- M'-O₄TaY, -0.5% biaxial strain in the (010) plane: GGA-PBEsol strain energy 0.667 meV per atom, mean in-plane stress (negative in compression) -1.785 GPa
- AlInMgSe₄ (I4̄), +0.5% biaxial strain in the (110) plane: r²SCAN strain energy 0.280 meV per atom, mean in-plane stress (negative in compression) 0.328 GPa
- ordered AgIn₀.₅Ga₀.₅SeTe (C2), +3% biaxial strain in the (001) plane, other dimensions held: r²SCAN strain energy 16.12 meV per atom, mean in-plane stress (negative in compression) 2.732 GPa
- ordered Cd₀.₇₅Hg₀.₂₅Te (R3m), +0.75% uniaxial strain along [1-100]: GGA-PBEsol strain energy 0.241 meV per atom, uniaxial tensile stress (negative in compression) 0.302 GPa
- ordered Sn₀.₅Ge₀.₂₅Si₀.₂₅ (P3m1), +0.75% biaxial strain in the (11-20) plane: GFN1-xTB (tight binding) strain energy 0.732 meV per atom, mean in-plane stress (negative in compression) 0.547 GPa
- HfPtRuSb₂Ti (Cc), +2.4% uniaxial strain along [010]: r²SCAN strain energy 6.306 meV per atom, uniaxial tensile stress (negative in compression) 4.201 GPa
- TeZn (P6₄22), +2.25% uniaxial strain along [0001]: LDA strain energy 2.853 meV per atom, uniaxial tensile stress (negative in compression) 1.673 GPa
- anatase O₂Ti (I4₁/amd), +1.5% shear strain between [100] and [001]: PET-MAD-S 1.6 (machine-learned potential) strain energy 0.296 meV per atom, stress in shear 0.569 GPa
- ordered Mg₀.₅Zn₀.₅S₀.₇₅Se₀.₂₅ (P3m1), -1% uniaxial strain along [11-20]: r²SCAN strain energy 0.492 meV per atom, uniaxial tensile stress (negative in compression) -0.720 GPa
- B₃NP₂ (Imm2), +3% uniaxial strain along [010], other dimensions held: r²SCAN strain energy 13.23 meV per atom, uniaxial tensile stress (negative in compression) 14.54 GPa
- LiTlCl2 (Cmcm), +1.5% biaxial strain in the (010) plane: CHGNet 0.3.0 (machine-learned potential) strain energy 0.520 meV per atom, mean in-plane stress (negative in compression) 0.190 GPa
- ordered RbCl₀.₂₅Br₀.₇₅ (Pm3̄m), -1.2% uniaxial strain along [110]: PET-MAD-S 1.6+D3(BJ) (machine-learned potential) strain energy 0.258 meV per atom, uniaxial tensile stress (negative in compression) -0.175 GPa
- ordered Mg₀.₂₅Zn₀.₇₅S₀.₇₅Se₀.₂₅ (Amm2), -3% biaxial strain in the (001) plane: r²SCAN strain energy 10.10 meV per atom, mean in-plane stress (negative in compression) -2.629 GPa
- ilmenite-type GeMgO₃, -1.5% biaxial strain in the (10-10) plane: OFR2 strain energy 5.067 meV per atom, mean in-plane stress (negative in compression) -5.358 GPa
- CaF₆LaNa (P3), -3% biaxial strain in the (0001) plane: GGA-PBEsol strain energy 9.606 meV per atom, mean in-plane stress (negative in compression) -4.002 GPa
- ilmenite-type ZnSiO3 (R-3), -2.25% uniaxial strain along [1-100], other dimensions held: MS1 strain energy 6.719 meV per atom, uniaxial tensile stress (negative in compression) -10.30 GPa
- ordered Cd₀.₆Hg₀.₄Se₀.₂Te₀.₈ (R3m), -2.4% biaxial strain in the (10-10) plane, other dimensions held: Stillinger-Weber (force field) strain energy 12.42 meV per atom, mean in-plane stress (negative in compression) -2.660 GPa
- CsHO (Cmc2₁), +3% biaxial strain in the (001) plane: r²SCAN+D3(BJ) strain energy 3.234 meV per atom, mean in-plane stress (negative in compression) 0.915 GPa
- Hg₄Se₅TeZn₂ (P3m1), +3% biaxial strain in the (10-10) plane, other dimensions held: r²SCAN strain energy 17.21 meV per atom, mean in-plane stress (negative in compression) 3.066 GPa
- Mg3CdTeS3 (R3m), +1% uniaxial strain along [11-20]: GGA-PBEsol strain energy 0.349 meV per atom, uniaxial tensile stress (negative in compression) 0.439 GPa
- chalcopyrite AgGaSe₂, +2.4% uniaxial strain along [110]: LDA strain energy 2.283 meV per atom, uniaxial tensile stress (negative in compression) 1.286 GPa
- InGaPAs (Pmm2), -2.4% uniaxial strain along [001]: PET-OMat-S+D3(BJ) (machine-learned potential) strain energy 2.607 meV per atom, uniaxial tensile stress (negative in compression) -1.385 GPa
- chalcopyrite As₂CdSn (I4̄2d), +1% uniaxial strain along [110]: PET-OMAD-S+D3(BJ) (machine-learned potential) strain energy 0.549 meV per atom, uniaxial tensile stress (negative in compression) 0.647 GPa
- Ba₂O₆PbSn (C2/m), -1% uniaxial strain along [100]: MACE-MPA-0 (machine-learned potential) strain energy 0.790 meV per atom, uniaxial tensile stress (negative in compression) -1.632 GPa
- SnSi3 (Cmcm), -2.25% biaxial strain in the (100) plane: GGA-PBEsol (remark: doubtful) strain energy 8.400 meV per atom
- NaLi2BiBr6 (R-3), +2.25% biaxial strain in the (0001) plane, other dimensions held: GGA-PBEsol strain energy 3.769 meV per atom, mean in-plane stress (negative in compression) 0.881 GPa
- HKS (P2₁/m), +1.2% biaxial strain in the (001) plane: GGA-PBEsol strain energy 0.757 meV per atom, mean in-plane stress (negative in compression) 0.435 GPa
- AsIn₆NP₄ (R3), +2% biaxial strain in the (0001) plane, other dimensions held: SevenNet-l3i5+D3(BJ) (machine-learned potential) strain energy 7.935 meV per atom, mean in-plane stress (negative in compression) 2.582 GPa
- fluorite CeO₂, -1.5% biaxial strain in the (110) plane: r²SCAN strain energy 5.652 meV per atom, mean in-plane stress (negative in compression) -4.576 GPa
- ordered GeS₀.₅Se₁.₅ (Cm), -1.2% biaxial strain in the (001) plane: r²SCAN+D3(BJ) strain energy 1.684 meV per atom, mean in-plane stress (negative in compression) -0.809 GPa
- GeI₂Sr₄Te (P2/m), -3% uniaxial strain along [100]: PET-OMAD-S (machine-learned potential) strain energy 3.711 meV per atom, uniaxial tensile stress (negative in compression) -1.063 GPa
- Al₂As₂GaP (P3m1), +1.2% biaxial strain in the (0001) plane: PET-OMat-S (machine-learned potential) strain energy 3.070 meV per atom, mean in-plane stress (negative in compression) 1.801 GPa